Calculated properties

formula  space group  functional  remark  mixing enthalpy with respect to Fm-3m PbF3 and Fm-3m PbCl3 [meV atom⁻¹]
Pb2ClF5  I4mm, no. 107  DFT (r2SCAN)  doubtful: the cell and its end members may not have kept one structure  -6.361